DFT results

Compound & Symmetry & Theory & Remark & Result & measured \\
\hline
TaNiSi3 & P2/m & DFT (PBEsol) & - & mass density 7.671 g cm⁻³; ⟨d$_{NN}$⟩ 2.255 Å; a 3.867 Å; unit-cell parameter b 3.620 Å; length of lattice vector c 10.20 Å; lattice parameter β (conventional cell) 100.7 deg & - \\
sodium lanthanum titanate & P4/mmm & DFT (r2SCAN) & - & mass density 5.018 g cm⁻³; ⟨d$_{NN}$⟩ 2.084 Å; a 3.867 Å; length of lattice vector c 7.827 Å; mean distance d$_{avg}$ of the 6 nearest atoms from the Ti site 1.948 Å & - \\
ZrC12 & Fm-3m & DFT (r2SCAN) & - & mass density 4.234 g cm⁻³; ⟨d$_{NN}$⟩ 1.544 Å; a 7.174 Å; mean distance d$_{avg}$ of the 5 nearest atoms from the C site 1.739 Å & - \\
Cr4Mo & R-3m & DFT (r2SCAN) & - & mass density 8.236 g cm⁻³; ⟨d$_{NN}$⟩ 2.489 Å; a 4.109 Å; length of lattice vector c 12.57 Å; mean distance d$_{avg}$ of the 14 nearest atoms from the Cr site 2.682 Å & - \\
lutetium sulfide & R$\bar{3}$m & HSE06+D3 & - & mass density 5.809 g cm⁻³; ⟨d$_{NN}$⟩ 2.625 Å; a 3.902 Å; length of lattice vector c 29.02 Å; mean distance d$_{avg}$ of the 6 nearest atoms from the Lu site 2.715 Å & Lu2S3 (rhombohedral, R-3c): density = 6.26 g/cm³ (298 K) \\
B3 N3 P2 Sb2 & R3m & r²SCAN+rVV10 & - & mass density 5.243 g cm⁻³; ⟨d$_{NN}$⟩ 1.839 Å; a 2.878 Å; length of lattice vector c 50.31 Å; average distance from the Sb site to its first coordination shell 2.351 Å & - \\
Al5 Cu4 Fe1 & P4/mmm & DFT (PBEsol) & - & mass density 5.876 g cm⁻³; ⟨d$_{NN}$⟩ 2.518 Å; a 2.942 Å; length of lattice vector c 14.53 Å; mean distance d$_{avg}$ of the 12 nearest atoms from the Cu site 2.680 Å & - \\
In1 N1 Sc1 Ti2 & P4/mmm & DFT (r2SCAN) & - & mass density 5.716 g cm⁻³; ⟨d$_{NN}$⟩ 2.297 Å; a 4.196 Å; length of lattice vector c 4.447 Å; mean distance d$_{avg}$ of the 2 nearest atoms from the Ti site 2.098 Å & - \\
calcium peroxide & Fm$\bar{3}$m & DFT (r2SCAN) & - & mass density 2.918 g cm⁻³; ⟨d$_{NN}$⟩ 2.370 Å; a 5.474 Å; smallest separation between any calcium atom and another atom 2.370 Å & CaO2 (I4/mmm): density = 3.23 g/cm³ \\
Co8 V1 Y3 & R3m & DFT (PBEsol) & doubtful & mass density 7.886 g cm⁻³; ⟨d$_{NN}$⟩ 2.548 Å; a 4.893 Å; length of lattice vector c 24.05 Å; mean distance d$_{avg}$ of the 16 nearest atoms from the V site 2.865 Å & - \\
NiIn4 & I4/mmm & DFT (r2SCAN) & - & mass density 7.938 g cm⁻³; ⟨d$_{NN}$⟩ 2.887 Å; a 3.137 Å; length of lattice vector c 22.02 Å; mean distance d$_{avg}$ of the 12 nearest atoms from the In site 3.206 Å & - \\
Be1 Pb2 S1 Se2 & I4mm & DFT (r2SCAN) & - & mass density 6.785 g cm⁻³; ⟨d$_{NN}$⟩ 2.411 Å; a 4.185 Å; length of lattice vector c 17.14 Å; mean distance d$_{avg}$ of the 6 nearest atoms from the Be site 2.688 Å & - \\